{"formula": "amorphous 4:1:1 indium-gallium-zinc oxide", "case": "Ga atom (bonded to 4 O at 1.84 to 1.87 Å), defect-free, quenched sample 7", "xc": "r²SCAN", "remark": "such values missed their lab check; a learned potential made the glass", "quadrupole coupling C_Q of ⁷¹Ga [MHz]": -17.9, "field-gradient asymmetry η": 0.66}